DFT results

Q: What does DFT-PBEsol give for the (010) brownmillerite In₂O₅Sr₂ surface?
A: The E_surf is 1.02 J/m².

Task: estimate the DD-r2SCANH with spin-orbit coupling result for Bi₄O₁₁Ta₂ in P1̄, no. 2.
Answer: energy by which the lowest direct gap exceeds the band gap with the DD-r2SCANH functional 0.05 eV